DFT results

Crystal; Symmetry; Case; Theory; Result
RuAuSb6; C2/m; gold-197 Mössbauer spectra; r²SCAN+rVV10; "Au Mössbauer ΔEQ -0.14 mm/s; electric field gradient Vzz at Au -1.28 ×10²¹ V/m²; Au quadrupolar asymmetry parameter ηQ 0.60"
Ca2Ir2GeSi; P4mm; iridium-193 Mössbauer spectra; r²SCAN; "Ir Mössbauer ΔEQ 1.24 mm/s; electric field gradient Vzz at Ir 7.42 ×10²¹ V/m²; Ir quadrupolar asymmetry parameter ηQ 0.72"
ScPd2Au; Pmmn; gold-197 Mössbauer spectra; r²SCAN; "Au Mössbauer ΔEQ 1.55 mm/s; electric field gradient Vzz at Au 14.5 ×10²¹ V/m²; Au quadrupolar asymmetry parameter ηQ 0.14"
Sr2Au6Ga; Fm-3m; 197Au Mössbauer spectrum; r²SCAN; "Au Mössbauer ΔEQ -1.76 mm/s; electric field gradient Vzz at Au -16.6 ×10²¹ V/m²; Au quadrupolar asymmetry parameter ηQ 0.00"
HfTiPdAu; P4mm; gold-197 Mössbauer spectra; r²SCAN; "Au Mössbauer ΔEQ -2.23 mm/s; electric field gradient Vzz at Au -21.0 ×10²¹ V/m²; Au quadrupolar asymmetry parameter ηQ 0.00"
Ba7AuSb2O2; I4/mmm; gold-197 Mössbauer spectra; r²SCAN+rVV10; "Au Mössbauer ΔEQ 0.34 mm/s; electric field gradient Vzz at Au 3.19 ×10²¹ V/m²; Au quadrupolar asymmetry parameter ηQ 0.32"
CaAu; Pnma; gold-197 Mössbauer spectra; r²SCAN; "Au Mössbauer ΔEQ 1.49 mm/s; electric field gradient Vzz at Au 13.2 ×10²¹ V/m²; Au quadrupolar asymmetry parameter ηQ 0.63"
YMgIr; Pnma; 193Ir Mössbauer spectrum; r²SCAN; "Ir Mössbauer ΔEQ -1.96 mm/s; electric field gradient Vzz at Ir -12.5 ×10²¹ V/m²; Ir quadrupolar asymmetry parameter ηQ 0.33"